First-principles data

Calculations on migration of the C interstitial in Zr in P63/mmc with DFT (r2SCAN) (remark: this method missed its lab check on diffusivities) yield a migration barrier for 3D diffusion without ZPE correction of 2.40 eV and an Em (3D diffusion, with ZPE) of 2.37 eV. With PBEsol on rescaled r²SCAN geometries, we obtain for migration of the Br interstitial in WN in Pm-3m (resting state: Br_N + kicked-out N) (remark: not checked against measurements; the lowest interstitial has a host atom off its site, which may take a high barrier to reach; in the undisturbed crystal it would dissolve less, bind to vacancies much more strongly and perhaps move faster; the small cell strains the interstitial, raising its energy; a lower path may have been missed) a migration barrier for 3D diffusion without ZPE correction of 4.42 eV and an activation energy for three-dimensional migration including r2SCAN zero-point energy of 4.42 eV. With RPBE on rescaled r²SCAN geometries, we obtain for Cl migration by the interstitial mechanism in TiSi2 in Cmcm (on the way Cl takes a site of Si and pushes that atom out) (remark: not checked against measurements; one hop wasn't confirmed by a DFT saddle, so a barrier may be higher; reaching this path from the most stable site may cost more) a migration barrier for 3D diffusion without ZPE correction of 1.32 eV and an activation energy for three-dimensional migration including r2SCAN zero-point energy of 1.29 eV. Calculations on migration of the B interstitial in Nb in Im-3m with DFT (r2SCAN) (remark: this method missed its lab check on diffusivities) yield a migration barrier for 3D diffusion without ZPE correction of 0.86 eV and an Em (3D diffusion, with ZPE) of 0.83 eV. With r²SCAN+rVV10 on rescaled r²SCAN geometries, we obtain for migration of the P interstitial in TiAlN2 in I41/amd (resting state: P_N + kicked-out N) (remark: not checked against measurements; the small cell strains the interstitial, raising its energy; the small cell strains the saddle, raising its energy) a migration barrier for 3D diffusion without ZPE correction of 2.35 eV and an activation energy for three-dimensional migration including r2SCAN zero-point energy of 2.34 eV. With r²SCAN+rVV10 on rescaled r²SCAN geometries, we obtain for S migration by the interstitial mechanism in NbAl3 in I4/mmm (remark: not checked against measurements; reaching this path from the most stable site may cost more) a migration barrier for 3D diffusion without ZPE correction of 1.18 eV and an activation energy for three-dimensional migration including r2SCAN zero-point energy of 1.15 eV. Calculations on migration of the F interstitial in TiTaN2 in I41/amd with DFT (r2SCAN) (remark: not checked against measurements; the real crystal is probably full of vacancies, unlike this ideal one) yield a migration barrier for 3D diffusion without ZPE correction of 1.06 eV and an Em (3D diffusion, with ZPE) of 1.06 eV. Calculations on migration of the Br interstitial in CoSi in P213 (via a kick-out step in which Br replaces a lattice Co atom) with PBEsol on rescaled r²SCAN geometries (remark: not checked against measurements; the small cell strains the interstitial, raising its energy; the small cell strains the saddle, raising its energy; an unconverged hop may be higher) yield a migration barrier for 3D diffusion without ZPE correction of 0.99 eV and an activation energy for three-dimensional migration including r2SCAN zero-point energy of 0.99 eV. Calculations on migration of the Ar interstitial in PtAl2 in Fm-3m (resting state: Ar_Pt + kicked-out Pt) with PBEsol on rescaled r²SCAN geometries (remark: not checked against measurements; the lowest interstitial has a host atom off its site, which may take a high barrier to reach; in the undisturbed crystal it would dissolve less, bind to vacancies much more strongly and perhaps move faster; reaching this path from the most stable site may cost more) yield a migration barrier for 3D diffusion without ZPE correction of 1.64 eV. With r²SCAN+rVV10 on rescaled r²SCAN geometries, we obtain for migration of the S interstitial in Ru2Al3 in I4/mmm (remark: not checked against measurements) a migration barrier for 3D diffusion without ZPE correction of 3.12 eV and an activation energy for three-dimensional migration including r2SCAN zero-point energy of 3.10 eV. Calculations on migration of the Ar interstitial in ZrN in Fm-3m (resting state: Ar_N + kicked-out N) with RPBE on rescaled r²SCAN geometries (remark: not checked against measurements; the small cell strains the interstitial, raising its energy; the small cell strains the saddle, raising its energy) yield a migration barrier for 3D diffusion without ZPE correction of 1.49 eV and an activation energy for three-dimensional migration including r2SCAN zero-point energy of 1.48 eV. With PBEsol on rescaled RPBE geometries, we obtain for migration of the B interstitial in Fe in Im-3m (spin-polarized, FM order) (remark: the same calculation in RPBE missed its lab check on diffusivities) a migration barrier for 3D diffusion without ZPE correction of 0.62 eV and an activation energy for three-dimensional migration including RPBE zero-point energy of 0.58 eV. Calculations on migration of the P interstitial in Co in P63/mmc (spin-polarized, FM order) with r²SCAN on rescaled RPBE geometries (remark: not checked against measurements; this functional tends to overestimate metals' moments) yield a migration barrier for 3D diffusion without ZPE correction of 0.84 eV and an activation energy for three-dimensional migration including RPBE zero-point energy of 0.82 eV. Calculations on Br migration by the interstitial mechanism in OsAl in Pm-3m with DFT (r2SCAN) (remark: not checked against measurements; the small cell strains the interstitial, raising its energy; the small cell strains the saddle, raising its energy) yield a migration barrier for 3D diffusion without ZPE correction of 1.02 eV and an Em (3D diffusion, with ZPE) of 1.01 eV. Calculations on migration of the O interstitial in ZrSi2 in Cmcm with DFT (r2SCAN) (remark: not checked against measurements; an unconverged hop may be higher) yield a migration barrier for 3D diffusion without ZPE correction of 1.42 eV and an Em (3D diffusion, with ZPE) of 1.40 eV. With RPBE on rescaled r²SCAN geometries, we obtain for migration of the B interstitial in Au in Fm-3m (remark: the same calculation in r2SCAN missed its lab check on diffusivities) a migration barrier for 3D diffusion without ZPE correction of 0.63 eV and an activation energy for three-dimensional migration including r2SCAN zero-point energy of 0.61 eV.